Simulation summary

PBEsol gives CoPt6In (P4/mmm) (remark: not the ground state) a ΔHf of -0.19 eV per atom.
r2SCAN gives ordered Ga₀.₆₂₅Al₀.₃₇₅As (Amm2, no. 38) a ΔHf of -0.52 eV per atom.
AM05 gives RbCuZnS2 (Cmme) a ΔHf of -0.71 eV per atom.
MACE-MPA-0 (machine-learned potential) gives Cd₅Ir₂Ba (Immm, no. 71) a ΔHf of -0.07 eV per atom.
PBEsol gives Zn₄GeSb₃ (Pm3̄m, no. 221) a ΔHf of 0.16 eV per atom.
rVV10 gives Nb₅TaC₃Te₆ (Cm, no. 8) a ΔHf of -0.46 eV per atom.
r2SCAN predicts that Sn₄Co₂Pd (R3̄m, no. 166) has a ΔHf of -0.07 eV per atom.
PBEsol predicts that In₉CeCa₂ (I4/mmm, no. 139) has a ΔHf of -0.38 eV per atom.
LDA predicts that ordered GeS₀.₂₅Se₀.₇₅ (Cmmm, no. 65) (remark: doubtful: it includes the strain energy of another functional's geometry) has a ΔHf of -0.25 eV per atom.
r2SCAN predicts that ordered ZnS₀.₇₅Se₀.₂₅ (P3m1, no. 156) (remark: doubtful: it includes the strain energy of another functional's geometry) has a ΔHf of -0.94 eV per atom.
revTPSS predicts that SnZr₄InN₄ (Cm, no. 8) (remark: doubtful: it includes the strain energy of another functional's geometry) has a ΔHf of -0.99 eV per atom.
r2SCAN+rVV10 predicts that Sn₈Fe (P6̄2m, no. 189) has a ΔHf of 0.20 eV per atom.
r2SCAN gives In₂ScY₅O₂ (Amm2, no. 38) (remark: doubtful: it includes the strain energy of another functional's geometry) a ΔHf of -1.56 eV per atom.
r2SCAN+rVV10 predicts that PdPbBr6 (R-3m) has a ΔHf of -0.75 eV per atom.
rVV10 predicts that ordered TaReS₀.₅Te₃.₅ (P3m1, no. 156) has a ΔHf of -0.09 eV per atom.
PBEsol predicts that Cu₃Hg₄Pt (Pmmm, no. 47) has a ΔHf of 0.08 eV per atom.
r2SCAN predicts that BiLu₅S₄ (Immm, no. 71) has a ΔHf of -1.76 eV per atom.
r2SCAN predicts that NiIrMo₂Si₂ (F4̄3m, no. 216) has a ΔHf of -0.12 eV per atom.
PET-OMat-S (machine-learned potential) gives ZnCoMn₂C (P4/mmm, no. 123) a ΔHf of -0.09 eV per atom.
vdW-DF gives MoNb (C2/m, no. 12) a ΔHf of -0.11 eV per atom.
MACE-MPA-0 (machine-learned potential) gives GaRh₂Zr (Fm3̄m, no. 225) a ΔHf of -0.85 eV per atom.
RPA@r2SCAN predicts that InCr₂TaB₄ (Pmmm, no. 47) has a ΔHf of -0.37 eV per atom.
r2SCAN predicts that CuRuCaSi₂ (F222, no. 22) (F222 atomic arrangement) has a ΔHf of -0.58 eV per atom.
SevenNet-0+D3(BJ) (machine-learned potential) predicts that K2LaYO4 (P2/m) has a ΔHf of -2.83 eV per atom.
LDA gives Pt₃OsY₂Si₄ (P4̄m2, no. 115) (remark: doubtful: it includes the strain energy of another functional's geometry) a ΔHf of -1.09 eV per atom.
PET-OMat-S (machine-learned potential) predicts that Na2LiNiH6 (Fm-3m) has a ΔHf of -0.21 eV per atom.
r2SCAN gives Pb2Zn2SSe3 (R3m) a ΔHf of -0.62 eV per atom.
SevenNet-0 (machine-learned potential) gives LiNbO3-type SnZnO₃ (R3c, no. 161) a ΔHf of -1.56 eV per atom.
PBEsol gives Pb2SiGe2 (R3m) a ΔHf of 0.29 eV per atom.
OFR2 predicts that Rh₃SnTa₁₂ (Fm3̄, no. 202) (remark: doubtful: it includes the strain energy of another functional's geometry) has a ΔHf of -0.22 eV per atom.
HSE06 gives Ba2PtAl (R3m) a ΔHf of -0.66 eV per atom.
SOGGA predicts that Sr2Pt3LiSn4 (P-4m2) has a ΔHf of -0.74 eV per atom.